| formula | symmetry | system | functional | remark | change in the rigid work of separation per Ge atom (from the pure crystal's) [eV] | peak traction (in rigid separation, estimated at r2SCAN's peak opening) [GPa] | relative change in the peak traction (from the pure crystal's, estimated at r2SCAN's peak opening) [%] |
|---|---|---|---|---|---|---|---|
| silicon | Fd-3m | brittle cleavage along a (111) sheet of Ge solutes occupying Si lattice sites, Γ_Ge = 3.9 nm⁻² (1 per 2 primitive 2D cells), cell charge q = 0, cleaved between atomic planes spaced by 2.36 Å | PBEsol on rescaled r²SCAN geometries | not checked against measurements | -0.18 | 20.7 | -3.3 |